{"formula": "gas-phase electron–InI3 collision process yielding the InI2⁺ fragment ion, a neutral I atom and 2 free electrons", "xc": "B2GP-PLYP-D3(BJ)//ωB97X-D3(BJ)", "remark": "not checked against measurements", "thermodynamic threshold energy at 0 K [eV]": 9.90}